Computed values

Task: estimate the r²SCAN+D3(BJ)-ATM result for monoclinic Ba₂Sr₂AsSbCl₂ in P2/m.
Answer: cell volume per atom 36 A^3/atom